Simulation summary

amorphous indium gallium zinc oxide with an atomic ratio of In:Ga:Zn = 3:2:1, O atom (bonded to 2 In, 1 Ga and 1 Zn; 3.98 Å from the defect) at interstitial H (charge +1; as a hydroxyl; nearest metals Ga at 2.4 Å, In at 2.6 Å, Ga at 2.7 Å, Ga at 3.1 Å and Ga at 3.2 Å) by DFT (r2SCAN) (remark: not checked against measurements; a learned potential made the glass; includes a lasting rearrangement of the glass; without the cell's charged background, about 0.2 eV higher per unit of positive charge; with the core hole its sign may differ) => initial-state O 1s binding-energy shift (relative to its element's mean in the defect-free film) -0.22 eV, initial-state O 1s binding-energy shift (relative to the same atom without the defect) 0.17 eV
amorphous Ga-Zn oxide (Ga:Zn = 1:2), O atom (bonded to 3 Ga; 2.55 Å from the defect) at interstitial H (charge -1; as H on metal; nearest metals Zn at 1.7 Å, Ga at 1.7 Å, Ga at 2.7 Å, Zn at 2.8 Å and Zn at 3.1 Å) by DFT (r2SCAN) (remark: not checked against measurements; a learned potential made the glass; usually not the lowest form at this charge; without the cell's charged background, about 0.2 eV higher per unit of positive charge; with the core hole its sign may differ) => initial-state O 1s binding-energy shift (relative to its element's mean in the defect-free film) 0.54 eV, initial-state O 1s binding-energy shift (relative to the same atom without the defect) -0.26 eV
amorphous Ga-Zn oxide (Ga:Zn = 2:1), O atom (bonded to 2 Ga and 2 Zn; 3.30 Å from the defect) at interstitial H (charge +1; as a hydroxyl; nearest metals Ga at 2.4 Å, Ga at 2.5 Å, Zn at 2.5 Å, Ga at 2.6 Å and Ga at 3.4 Å) by DFT (r2SCAN) (remark: not checked against measurements; a learned potential made the glass; includes a lasting rearrangement of the glass; without the cell's charged background, about 0.2 eV higher per unit of positive charge; with the core hole its sign may differ) => initial-state O 1s binding-energy shift (relative to its element's mean in the defect-free film) -0.10 eV, initial-state O 1s binding-energy shift (relative to the same atom without the defect) 0.04 eV
amorphous Ga-Zn oxide (Ga:Zn = 5:1), O atom (of a hydroxyl; neighbours Ga at 1.87 Å (which has 4 O), Ga at 2.19 Å (5 O); H at 0.972 Å; 0.97 Å from the defect) at interstitial H (charge +1; as a hydroxyl; nearest metals Ga at 2.3 Å, Ga at 2.8 Å, Ga at 2.9 Å, Zn at 2.9 Å and Ga at 3.1 Å) by DFT (r2SCAN) (remark: not checked against measurements; a learned potential made the glass; without the cell's charged background, about 0.2 eV higher per unit of positive charge; with the core hole its sign may differ) => initial-state O 1s binding-energy shift (relative to its element's mean in the defect-free film) 0.79 eV, initial-state O 1s binding-energy shift (relative to the same atom without the defect) 0.83 eV
a-In-Ga-O (cation ratio In:Ga = 1:2), O atom (bonded to 1 In and 2 Ga; 2.52 Å from the defect) at interstitial H (charge -1; as H on metal; nearest metals Ga at 1.7 Å, Ga at 1.9 Å, In at 3.3 Å, Ga at 3.4 Å and Ga at 3.4 Å) by DFT (r2SCAN) (remark: not checked against measurements; a learned potential made the glass; usually not the lowest form at this charge; without the cell's charged background, about 0.2 eV higher per unit of positive charge; with the core hole its sign may differ) => initial-state O 1s binding-energy shift (relative to its element's mean in the defect-free film) -0.27 eV, initial-state O 1s binding-energy shift (relative to the same atom without the defect) -0.38 eV
a-In-Ga-O (cation ratio In:Ga = 2:1), O atom (bonded to 1 In and 2 Ga; 3.41 Å from the defect) at interstitial H (charge +1; as a hydroxyl; nearest metals Ga at 2.4 Å, In at 2.6 Å, Ga at 2.8 Å, Ga at 2.9 Å and In at 3.0 Å) by DFT (r2SCAN) (remark: not checked against measurements; a learned potential made the glass; without the cell's charged background, about 0.2 eV higher per unit of positive charge; with the core hole its sign may differ) => initial-state O 1s binding-energy shift (relative to its element's mean in the defect-free film) 0.19 eV, initial-state O 1s binding-energy shift (relative to the same atom without the defect) 0.26 eV
amorphous indium gallium zinc oxide with an atomic ratio of In:Ga:Zn = 1:3:6, O atom (bonded to 1 Ga and 3 Zn; to 1 Ga and 2 Zn without the defect; 3.26 Å from the defect) at an O vacancy holding two H (charge +2; as one H on metal and a hydroxyl; the missing O was bonded to 4 Zn; nearest metals Zn at 1.8 Å, Zn at 2.1 Å, Zn at 2.7 Å, Zn at 2.9 Å and Ga at 3.5 Å) by DFT (r2SCAN) (remark: not checked against measurements; a learned potential made the glass; without the cell's charged background, about 0.2 eV higher per unit of positive charge; with the core hole its sign may differ) => initial-state O 1s binding-energy shift (relative to its element's mean in the defect-free film) 0.65 eV, initial-state O 1s binding-energy shift (relative to the same atom without the defect) 0.98 eV
a-Ga-Zn-O (cation ratio Ga:Zn = 1:1), O atom (bonded to 2 Ga and 1 Zn; to 2 Ga and 2 Zn without the defect; 3.03 Å from the defect) at an O vacancy (charge +2; the missing O was bonded to 1 Ga and 3 Zn; nearest metals Ga at 2.1 Å, Zn at 2.7 Å, Zn at 2.8 Å, Zn at 2.9 Å and Ga at 3.2 Å) by DFT (r2SCAN) (remark: not checked against measurements; a learned potential made the glass; includes a lasting rearrangement of the glass; without the cell's charged background, about 0.2 eV higher per unit of positive charge; with the core hole its sign may differ) => initial-state O 1s binding-energy shift (relative to its element's mean in the defect-free film) -0.13 eV, initial-state O 1s binding-energy shift (relative to the same atom without the defect) -0.33 eV
a-In-Zn-O (cation ratio In:Zn = 2:1), O atom (neighbours In at 2.13 Å (which has 6 O), In at 2.13 Å (4 O), In at 2.17 Å (5 O), In at 2.39 Å (6 O); 2.36 Å from the defect) at an O vacancy (charge 0; the missing O was bonded to 3 In; nearest metals In at 1.6 Å, In at 2.0 Å, In at 2.1 Å, Zn at 3.6 Å and Zn at 3.6 Å) by DFT (r2SCAN) (remark: not checked against measurements; a learned potential made the glass; with the core hole its sign may differ) => initial-state O 1s binding-energy shift (relative to its element's mean in the defect-free film) 0.35 eV, initial-state O 1s binding-energy shift (relative to the same atom without the defect) 0.55 eV
amorphous In-Ga-Zn oxide (In:Ga:Zn = 1:4:1), O atom (of a hydroxyl; neighbours Ga at 1.91 Å (which has 5 O), Ga at 1.95 Å (5 O); H at 0.980 Å; 0.98 Å from the defect) at interstitial H (charge -1; as a hydroxyl; nearest metals Ga at 2.4 Å, Ga at 2.6 Å, Zn at 2.7 Å, Ga at 2.8 Å and In at 3.0 Å) by DFT (r2SCAN) (remark: not checked against measurements; a learned potential made the glass; it may ionize in a larger cell; metals trap two of the electrons, and in HSE06 such forms are almost never as stable as charge +1; without the cell's charged background, about 0.2 eV higher per unit of positive charge; with the core hole its sign may differ) => initial-state O 1s binding-energy shift (relative to its element's mean in the defect-free film) 1.01 eV, initial-state O 1s binding-energy shift (relative to the same atom without the defect) 0.67 eV
a-In-Ga-O (cation ratio In:Ga = 1:5), O atom (bonded to 3 Ga; 2.66 Å from the defect) at interstitial H (charge -1; as H on metal; nearest metals Ga at 1.5 Å, Ga at 3.0 Å, Ga at 3.0 Å, Ga at 3.2 Å and Ga at 3.3 Å) by DFT (r2SCAN) (remark: not checked against measurements; a learned potential made the glass; usually not the lowest form at this charge; without the cell's charged background, about 0.2 eV higher per unit of positive charge; with the core hole its sign may differ) => initial-state O 1s binding-energy shift (relative to its element's mean in the defect-free film) 0.59 eV, initial-state O 1s binding-energy shift (relative to the same atom without the defect) -0.12 eV
a-In-Zn-O (cation ratio In:Zn = 1:2), O atom (bonded to 4 Zn; 3.15 Å from the defect) at an O vacancy (charge +2; the missing O was bonded to 5 Zn; nearest metals Zn at 2.0 Å, Zn at 2.1 Å, Zn at 2.1 Å, Zn at 2.5 Å and Zn at 2.5 Å) by DFT (r2SCAN) (remark: not checked against measurements; a learned potential made the glass; includes a lasting rearrangement of the glass; without the cell's charged background, about 0.2 eV higher per unit of positive charge; with the core hole its sign may differ) => initial-state O 1s binding-energy shift (relative to its element's mean in the defect-free film) -0.20 eV, initial-state O 1s binding-energy shift (relative to the same atom without the defect) -0.04 eV